Compound; Symmetry; Case; Method; Remark; Result
a-InGaZnO (In:Ga:Zn = 3:2:1); -; "hydroxyl's H at interstitial H (charge -1; with two electrons trapped on metals)"; HSE06 on r2SCAN geometries; "such values missed their lab check, which had only other elements; a learned potential made the glass; some sites may ionize in a larger cell; some sites include a lasting rearrangement of the glass; most sites are probably less stable than at charge +1"; "mean magnitude of the ²H quadrupolar coupling constant C_Q over 8 sites 0.241 MHz; ²H C_Q magnitude (min. of 8 sites) 0.138 MHz; ²H quadrupole coupling e²qQ/h (C_Q), largest magnitude among 8 sites 0.279 MHz; site-to-site variation in the absolute ²H quadrupole coupling constant C_Q (1σ, 8 sites) 0.050 MHz"
HfSiO4; I41/amd; vacancy of O, net spin 0 μB at charge 0 and 1 μB at charge -1; DD-r2SCAN; "one charge is never the lowest (negative U); such values missed their lab check"; "photon energy of vertical emission on electron capture at charge 0, if radiative 0.38 eV; Franck-Condon photoionization energy for electron release from charge -1 3.14 eV; vertical emission energy for radiative capture of a hole by the defect in charge state -1 5.44 eV; vertical photoionization energy for hole emission from charge state 0 8.20 eV"
H_i near the HfO₂/SiO₂/Si₀.₇₅Ge₀.₂₅(001) interface (Si₀.₇₅Ge₀.₂₅ strained to Si); -; Si₀.₇₅Ge₀.₂₅ side of interface 4 with SiO₂ (lower Si₀.₇₅Ge₀.₂₅(001) face), distance 0.4 Å, bonded neighbors 2 Si for charge +1 and 1 Si for charge -1; TASK; "one site in one model; its depth differs with its charge; the same calculation in HSE06 missed its lab check"; effective Hubbard correlation energy U of the defect at charge 0 -1.89 eV
SiO₂ (nitrided) on SiC (4H polytype, (112̄0) plane); -; "C dangling bond (backed by three Si) (charge 0; spin moment 1 μB; 0.8 Å into the 4H-SiC from the interface; nearest its centre are C at 0.0 Å, Si at 1.8 Å and Si at 1.8 Å) in a stack"; PBEsol on HSE06 geometries; "atoms' shifts narrowly missed their lab check; one small model of the interface"; "C 1s ΔBE due to the defect (initial state, single atom, r = 3.0 Å from the defect centre) 0.01 eV; N 1s ΔBE due to the defect (initial state, single atom, r = 3.1 Å from the defect centre) -0.01 eV; C 1s ΔBE due to the defect (initial state, single atom, r = 3.1 Å from the defect centre) 0.02 eV; Si 2p ΔBE due to the defect (initial state, single atom, r = 3.3 Å from the defect centre) -0.01 eV; O 1s ΔBE due to the defect (initial state, single atom, r = 3.4 Å from the defect centre) -0.06 eV; defect-induced Si 2p XPS binding energy shift in the initial-state approximation, averaged over 2 atoms located 3.4 Å from the center of the defect 0.01 eV"
a-InGaZnO (In:Ga:Zn = 2:1:1); -; "In atom (with a share of the trapped electrons; neighbours O at 2.11, 2.13 and 2.31 Å; nearest metal In at 2.95 Å; 3.27 Å from the defect) at interstitial H (charge -1; as a hydroxyl; nearest metals In at 2.4 Å, In at 2.6 Å, Zn at 2.6 Å, In at 2.6 Å and In at 3.3 Å)"; LAK ΔSCF on r2SCAN geometries; "not checked against measurements; a learned potential made the glass; it may ionize in a larger cell; metals trap two of the electrons, and in HSE06 such forms are almost never as stable as charge +1; without the cell's charged background, about 0.2 eV higher per unit of positive charge"; XPS chemical shift ΔEb of the In 3d level relative to its mean in the defect-free film -0.33 eV
Ni₂Al₃; P3̄m1, no. 164; Cl at the Al position, Al 2d site; PBEsol + defect scattering theory; not checked against measurements; direction-averaged residual resistivity per atomic percent in the dilute limit 25.5 μΩ cm per at.%
amorphous In-Zn oxide (In:Zn = 1:1); -; "Zn atom (bonded to 4 O; 3.47 Å from the defect) at interstitial H (charge -1; as a hydroxyl; nearest metals Zn at 2.4 Å, Zn at 2.6 Å, Zn at 2.7 Å, Zn at 2.7 Å and Zn at 2.9 Å)"; r²SCAN; "such values missed their lab check; a learned potential made the glass; it may ionize in a larger cell; metals trap two of the electrons, and in HSE06 such forms are almost never as stable as charge +1; includes a lasting rearrangement of the glass"; "⁶⁷Zn quadrupolar coupling constant C_Q -31.2 MHz; quadrupolar asymmetry 0.34"
bare monoclinic HfO2(-111); -; "F atom (bonded to Mo; F-Mo 1.84 Å) of intact adsorbed MoF6, coverage 0.76 per nm²"; r2SCAN+rVV10; at best metastable, as a reacted form is lower; height along the surface normal, measured from the adsorbate-free slab's topmost heavy atom 2.9 Å
4H-SiC; P6₃mc; P_Si-Vac_Si associate, 4H crystal, complex on hexagonal (h) and cubic (k) silicon sites, Q = 0, electron spin 3/2, roughly Cs geometry; PBEsol on HSE06 geometries; -; "total spin population on the C atoms 2.76 electrons; total spin population on the P atoms 0.02 electrons; total spin population on the Si atoms 0.22 electrons"
C₂F₅CH=CH₂ → CF₃CF₂CHCH + H (gas phase); -; parent molecule: 3,3,4,4,4-pentafluoro-1-butene; B2GP-PLYP-D3(BJ)//ωB97X-D3(BJ); not checked against measurements; bond dissociation energy (BDE) at 0 K 4.74 eV
gas-phase reaction Rh(MeCp)(C2H4)2 → Rh(MeCp)(C2H4) + C2H4; -; -; PBE0-D3(BJ); -; "min. d(Rh-C) to the dissociating ligand, reactant structure 2.106 Å; d_max(Rh-C) to the leaving ligand in the reactant 2.110 Å; Wiberg-Mayer bond order to the leaving group (total) 1.06; sum of Bader atomic charges over the leaving ligand in the reactant -0.15 e; electronic dissociation energy to frozen fragments 257 kJ mol⁻¹"
pristine iridium (111) substrate; -; "C atom (bonded to O and 2 C, and to Ir of the surface; C-O 1.40 Å, C-C 1.44 to 1.52 Å, C-surface Ir 2.12 Å) of intact adsorbed hexafluoroacetylacetone (enol), coverage = 0.98/nm2"; r2SCAN+rVV10; -; height along the surface normal, measured from the adsorbate-free slab's topmost heavy atom 2.2 Å
a-InZnO (In:Zn = 1:2); -; "O atom (bonded to 2 In and 2 Zn; 3.91 Å from the defect) at an O vacancy (charge 0; the missing O was bonded to 1 In and 3 Zn; nearest metals In at 1.3 Å, Zn at 1.7 Å, Zn at 2.4 Å, Zn at 2.6 Å and Zn at 3.5 Å)"; LAK on r2SCAN geometries; "such values missed their lab check; a learned potential made the glass"; C_Q(¹⁷O) 3.37 MHz
α-quartz SiO₂; P3₂21; C_O-C_Si associate, charge 0, C1 symmetry, local vibrational mode: the 3rd highest of 3, in a phonon gap; r²SCAN; its lab check passed, but had no case like this; "Δω_harm (¹²C→¹³C at both defect C atoms) -12.1 cm-1; harmonic wavenumber shift Δν for ¹⁸O-for-¹⁶O substitution at one oxygen atom 1.33 Å from the defect's carbon -14.5 cm-1"
Ta in place of one Pd atom 1.9 Å below the Pd(100) surface; -; -; BEEF-vdW on rescaled rev-vdW-DF2 geometries; the same calculation in rev-vdW-DF2 missed its lab check on pure metals; "substitutional formation energy E_form (Ta supplied by solid tantalum, Pd removed to solid palladium) -3.11 eV; E_seg (vs. equivalent site 3.9 Å deep, negative when this site is preferred) -0.18 eV"
Ta(CH3NCH2)(N(CH3)2)4 adsorbed on Al-terminated Al3Ta(110); -; -; rev-vdW-DF2; this method missed its lab check; formation energy (reference phases: Ta(s), CH₄(g), NH₃(g), H₂(g)) 7.59 eV
a-InGaZnO (In:Ga:Zn = 2:1:2); -; O atom (bonded to 3 In and 1 Zn at 1.93 to 2.41 Å), quenched structure 2, no defects; r²SCAN; "such values missed their lab check; a learned potential made the glass"; "C_Q(¹⁷O) 3.68 MHz; quadrupolar asymmetry 0.53"
isolated Mn⁰–Lu⁰ atom pair; -; lowest electronic state found, head-on collision, vs. center-of-mass energy; scalar-relativistic r2SCAN; not checked against measurements; "minimum approach distance at an energy of 1000 eV 0.624 Å; minimum approach distance at an energy of 3000 eV 0.4519 Å"
organosilicate glass (SiCOH) with CH3/Si = 1/3 (Si₃₀C₁₀O₅₅H₃₀ model); -; reaction Si-O + HCl → Si-Cl + H-O of one molecule with one Si-O bond, in the product formed at one typical bond 1.63 Å long, which had 3 O and 1 C around the attacked silicon and 2 Si around the outgoing oxygen at 144° to the bond; r2SCAN+rVV10; the glass is a bond-switching model; "attacked-Si Bader charge 3.05 e; Bader charge on the leaving O atom -1.46 e; q_Bader(Cl of the molecule) -0.76 e; Bader charge on the transferred H atom 0.64 e"
Si₀.₅Ge₀.₅(100)-2×1 with 1 ML of H (one on every dimer atom); -; "surface Ge atom (bonded to H and 2 Ge, and to C of the adsorbate; 0.1 Å above the adsorbate-free surface's top heavy atom) beside reacted CO (inserted into a surface Ge-Si bond), coverage = 0.82/nm2"; r2SCAN on r2SCAN+rVV10 geometries; "one random arrangement of the alloy; other products may be lower"; "net Bader charge of the germanium atom in the ground state 0.58 e; q_Bader(Ge) with the core hole (hole charge included) 0.31 e"
rearranged form of hydroxylated hexagonal La2O3(0001), with OH, after replacing 5.0 OH per nm² by F; -; removal of one surface atom as LaF3(g), 1.20 nm² cell; r2SCAN+rVV10; "not checked against measurements; an upper bound"; minimum removal energy over the sites sampled, any ligands coming from the surface 6.82 eV
the gas-phase ion-pair formation e⁻ + GeMe3(NH2) → GeMe2(NH2)⁺ + CH3⁻ + e⁻; -; -; ωB97M-V//ωB97X-D3(BJ); not checked against measurements; 0 K thermochemical threshold energy 9.19 eV
isolated Mo⁰–Te⁰ atom pair; -; lowest-energy spin-unrestricted solution found; scalar-relativistic r2SCAN; -; "net unpaired electron count at an internuclear distance of 0.9 Å 0.00; net unpaired electron count at an internuclear distance of 1 Å 2; net unpaired electron count at an internuclear distance of 1.1 Å 2; net unpaired electron count at an internuclear distance of 1.2 Å 0.00; net unpaired electron count at an internuclear distance of 1.3 Å 0.00; net unpaired electron count at an internuclear distance of 1.4 Å 2"
an O vacancy near the interface of amorphous Al2O3 on amorphous InGaZn4O7; -; 2.6 Å into the amorphous InGaZn4O7 from interface 2, at a site bonded to 3 In; HSE06; "one site in one model; the glass itself may hold the carrier; not converged with the cell's size; a lower structure may be missing; this method missed its lab check"; "thermodynamic transition level ε(+2/0) relative to the valence band maximum of amorphous InGaZn₄O₇ 2.39 eV; separation between the amorphous InGaZn₄O₇ conduction-band edge and the +2/0 trap level, EC − Et 0.08 eV; thermodynamic transition level ε(+2/0) relative to the valence band maximum of amorphous Al₂O₃ 2.56 eV; separation between the amorphous Al₂O₃ conduction-band edge and the +2/0 trap level, EC − Et 2.87 eV"